DFT results

Compound; Space group; System; Functional; Remark; Result; expt.
tetragonal FeCoScGe2; I-4m2; -2.25% biaxial strain in the (001) plane; MACE-MPA-0 (machine-learned potential); -; volume 14.6 Å^3/atom; -
rhombohedral LaBaTe2; R-3m; +2% biaxial strain in the (0001) plane; r2SCAN; without LO-TO splitting; highest-frequency Γ mode without LO–TO splitting 128 cm^-1; -
orthorhombic MoTi3CN; Imm2; -; HSE06; -; theoretical electronic band gap 0.00 eV; -
rhombohedral elemental selenium; R-3; -; PBEsol+D3; doubtful: it includes the strain energy of another functional's geometry; energy difference ΔE with respect to the P3121 phase 59.12 meV atom⁻¹; -
monoclinic WCaSrBaO6; Cm; -; HISS+SOC; -; volume 14.2 Å^3/atom; -
monoclinic Sn2PbZnS2Se2; P2/m; -; LAK; -; formation energy -0.43 eV/atom; -
monoclinic C2S; P21/m; -; r2SCAN; -; formation energy -3.29 eV/atom; Ca2SiO4 (β, P21/c): formation enthalpy -538 kcal/mol, or -3.333 eV/atom (single crystal, 298 K)
monoclinic SnPb2MgTe2S2; P2/m; -; HSE06; -; theoretical electronic band gap 0.22 eV; -
tetragonal Ni2PtGe3; P4/mmm; -; PBEsol; -; frequency of the lowest Γ-point optical mode (negative values denote imaginary frequencies) 38.99 cm^-1; -
tetragonal ZnAgSbO4; I-4; -; v2-sregTM; -; theoretical electronic band gap 0.64 eV; -
trigonal Bi2CeCu3; P-3m1; -; LDA; -; magnetic moment 0.15 Bohr magnetons per atom; -
tetragonal Al2CuTa; P4/mmm; -; r2SCAN; -; volume 14.7 Å^3/atom; -
monoclinic TaCaBa2S6; C2/m; -; HSE06; -; DOS near E_F (about ±0.2 eV) 0.361 states/eV per atom; -
tetragonal Ag4Mg2La; I4/mmm; on the lattice of SrMg2Ag4; PBEsol; -; electron-phonon resistivity at 300 K 19.2 μΩ·cm; -
orthorhombic Ga2In2N3As; Pmm2; -; PET-OMAD-S (machine-learned potential); without LO-TO splitting; highest-frequency Γ mode without LO–TO splitting 556 cm^-1; -
tetragonal BaKSeCl; P4/mmm; -; HSE06; -; theoretical smallest valence-to-conduction band gap at the same k-point 3.254 eV; -